{"formula": "cubic BP (110)/hexagonal BeO (11-20) stack", "xc": "r²SCAN+rVV10", "interfacial work of separation [J/m^2]": 0.286, "shortest film–substrate distance [angstrom]": 2.99, "potential step due to the interface dipole [eV]": -0.00925}
{"formula": "Fm-3m Ir(100) on Fm-3m CaS(100)", "xc": "r²SCAN+rVV10", "shortest film–substrate distance [angstrom]": 2.46, "potential step due to the interface dipole [eV]": 2.73}
{"formula": "cubic Au (100)/cubic LuN (100) stack", "xc": "r²SCAN+rVV10", "shortest film–substrate distance [angstrom]": 2.26, "potential step due to the interface dipole [eV]": 1.79}
{"formula": "Fm-3m Co(111) on P63mc KSnAs(10-10)", "xc": "r²SCAN+rVV10", "remark": "this method failed a lab check: work of separation", "interfacial work of separation [J/m^2]": 1.63}
{"formula": "orthorhombic RbO (011)/cubic Si (111) stack", "xc": "r²SCAN+rVV10 with HSE06 band edges", "valence band lineup (RbO measured from Si) [eV]": -0.400, "conduction band lineup (RbO measured from Si) [eV]": 1.98}
{"formula": "orthorhombic LaRh (010)/cubic Li2S (111) stack", "xc": "r²SCAN+rVV10", "remark": "this method failed a lab check: work of separation", "interfacial work of separation [J/m^2]": 0.560}
{"formula": "tetragonal InGaAs2 (112) [zincblende (110)]/tetragonal CaO2 (001) stack", "xc": "r²SCAN+rVV10", "interfacial work of separation [J/m^2]": 0.611, "shortest film–substrate distance [angstrom]": 1.70, "potential step due to the interface dipole [eV]": -0.240}
{"formula": "Rh (001) on top of CaMoO4 (001)", "xc": "r²SCAN+rVV10", "interfacial separation [angstrom]": 1.70}
{"formula": "hexagonal Nb4AlC3 (0001)/cubic SiGe (110) Schottky contact", "xc": "r²SCAN+rVV10 with HSE06 band edges", "remark": "this method failed a lab check: a barrier's change between two metals on one substrate", "electron injection barrier [eV]": 0.524, "hole injection barrier [eV]": 0.484}
{"formula": "orthorhombic FeAs2 (101)/monoclinic Ga2O3 (100) stack, lattice match 2", "xc": "r²SCAN+rVV10 with HSE06 band edges", "valence band lineup (FeAs2 measured from Ga2O3) [eV]": 2.98, "conduction band lineup (FeAs2 measured from Ga2O3) [eV]": 0.137}
{"formula": "Fm-3m GeTe(100) on F-43m GaN(110)", "xc": "r²SCAN+rVV10 with HSE06 band edges", "valence band lineup (GeTe measured from GaN) [eV]": 2.18, "conduction band lineup (GeTe measured from GaN) [eV]": -0.543}
{"formula": "R-3c Al6Ge5(11-20) on R-3m YOF(0001)", "xc": "r²SCAN+rVV10 with HSE06 band edges", "valence band lineup (Al6Ge5 measured from YOF) [eV]": 4.48, "conduction band lineup (Al6Ge5 measured from YOF) [eV]": -1.37}
{"formula": "1L PdSe2 supported on Cd (0001)", "xc": "r²SCAN+rVV10", "unrelaxed W_sep [J/m^2]": 0.509, "interfacial spacing [angstrom]": 2.93, "contact work function [eV]": 3.89, "sheet-induced vacuum level shift [eV]": 0.493}
{"formula": "1L WSi2N4 supported on Hf (0001)", "xc": "r²SCAN+rVV10 with HSE06 band edges", "remark": "this method failed a lab check: a barrier's change between two contacts, against spectra", "electron injection barrier [eV]": 0.781, "hole injection barrier [eV]": 1.91}
{"formula": "Fm-3m Pd(100) on Fm-3m Yb(100)", "xc": "r²SCAN+rVV10", "interfacial work of separation [J/m^2]": 3.78, "shortest film–substrate distance [angstrom]": 2.78}
{"formula": "trigonal Ni2In3 (0001)/rhombohedral Y2C (0001) stack", "xc": "r²SCAN+rVV10", "interfacial work of separation [J/m^2]": 2.40, "shortest film–substrate distance [angstrom]": 3.00, "work function of Ni2In3 minus that of Y2C [eV]": 0.0990}
{"formula": "cubic ThNiSn (110)/tetragonal RbN3 (101) stack", "xc": "r²SCAN+rVV10 with HSE06 band edges", "valence band lineup (ThNiSn measured from RbN3) [eV]": 2.95, "conduction band lineup (ThNiSn measured from RbN3) [eV]": -2.38}
{"formula": "Pnnm NiSb2(010) on I4/mcm CuAl2(110), fit 4", "xc": "r²SCAN+rVV10", "interfacial work of separation [J/m^2]": 1.39, "shortest film–substrate distance [angstrom]": 2.37, "work function of NiSb2 minus that of CuAl2 [eV]": 0.0924}
{"formula": "hexagonal Mg (10-10)/hexagonal GaN (10-10) Schottky contact", "xc": "r²SCAN+rVV10 with HSE06 band edges", "remark": "this method failed a lab check: a barrier's change between two metals on one substrate", "electron injection barrier [eV]": 1.47, "hole injection barrier [eV]": 1.73, "observed": "Mg on GaN: Schottky barrier for electrons = 0.77 eV (ion sputtered and annealed surface, XPS), Schottky barrier for holes = 1.92 eV (p-type, ion sputtered and annealed, XPS)"}
{"formula": "rhombohedral RbLaO2 (10-11)/trigonal Pr2O2S (0001) stack, lattice match 2", "xc": "r²SCAN+rVV10", "interfacial work of separation [J/m^2]": 0.805, "shortest film–substrate distance [angstrom]": 2.36, "potential step due to the interface dipole [eV]": -2.23}
{"formula": "cubic PbTe (100)/tetragonal ZnSb2O6 (100) stack", "xc": "r²SCAN+rVV10 with HSE06 band edges", "valence band lineup (PbTe measured from ZnSb2O6) [eV]": 3.14, "conduction band lineup (PbTe measured from ZnSb2O6) [eV]": 0.710}
{"formula": "Fe(110) on BeO(10−10) (wurtzite structure)", "xc": "r²SCAN+rVV10", "interfacial separation [angstrom]": 2.16}
{"formula": "AlCdCuTe3", "sg": "Cm, no. 8", "xc": "an optimally tuned hybrid with spin-orbit coupling", "calculated band-gap energy [eV]": 1.65}
{"formula": "tetragonal LaOCl (001)/cubic InP (110) stack, lattice match 2", "xc": "r²SCAN+rVV10", "interfacial work of separation [J/m^2]": 0.401, "shortest film–substrate distance [angstrom]": 2.78, "potential step due to the interface dipole [eV]": -0.173}
{"formula": "hexagonal MoP (10-10)/orthorhombic Cu2CdGeS4 (110) Schottky contact", "xc": "r²SCAN+rVV10 with HSE06 band edges", "remark": "this method failed a lab check: a barrier's change between two metals on one substrate", "electron injection barrier [eV]": 0.749, "hole injection barrier [eV]": 0.949}
{"formula": "cubic ScB12 (100)/orthorhombic ZrSi (010) stack", "xc": "r²SCAN+rVV10", "interfacial work of separation [J/m^2]": 3.24, "shortest film–substrate distance [angstrom]": 2.20, "work function of ScB12 minus that of ZrSi [eV]": 0.585}
{"formula": "P-62m Pt2Ge(10-10) on Fm-3m ZrO2(110)", "xc": "r²SCAN+rVV10", "shortest film–substrate distance [angstrom]": 2.13, "potential step due to the interface dipole [eV]": 1.08}
{"formula": "AlOCl on GaS", "xc": "HSE06 with r²SCAN's spin-orbit shift", "calculated band gap of GaS [eV]": 3.30, "calculated band gap of AlOCl [eV]": 7.51}
{"formula": "P63/mmc TlInS2(0001) on I-42d CuInS2(101)", "xc": "r²SCAN+rVV10 with HSE06 band edges", "valence band lineup (TlInS2 measured from CuInS2) [eV]": 0.187, "conduction band lineup (TlInS2 measured from CuInS2) [eV]": -0.218}
{"formula": "hexagonal Ti (0001)/tetragonal Ba4As2O (101) Schottky contact, lattice match 3", "xc": "r²SCAN+rVV10 with HSE06 band edges", "remark": "this method failed a lab check: a barrier's change between two metals on one substrate", "electron injection barrier [eV]": 0.632, "hole injection barrier [eV]": 0.500}
{"formula": "cubic Al (110)/rhombohedral KNdTe2 (10-14) Schottky contact", "xc": "r²SCAN+rVV10 with HSE06 band edges", "remark": "this method failed a lab check: a barrier's change between two metals on one substrate; 4f levels left out", "electron injection barrier [eV]": 0.534, "hole injection barrier [eV]": 1.06}
{"formula": "cubic TbAs (100)/tetragonal Ag2ZnSnS4 (001) stack", "xc": "r²SCAN+rVV10", "shortest film–substrate distance [angstrom]": 2.51, "potential step due to the interface dipole [eV]": -0.622}